Calculated properties

According to DFT (PBEsol), CoPt (C2/m) has a net magnetization of 1.10 μB/atom. As measured, CoPt (L1_0, P4/mmm) has a saturation moment per atom of 0.95 μB (sample only partially ordered, neutron diffraction).
According to DFT (PBE), WVO$_4$ (Cmmm) has a net magnetization of 0.35 μB/atom.